First-principles data

With HSE06, we obtain for substitutional Ge on an Si site near the amorphous SiO2/amorphous InGaZnO4 interface (distance to interface 2 = 0.9 Å, in a-SiO2, O coordination number 4) (remark: one site in one model; shallow levels aren't counted) a thermodynamically stable charge state for all Fermi levels in the gap of amorphous InGaZnO4 of 0.00 e.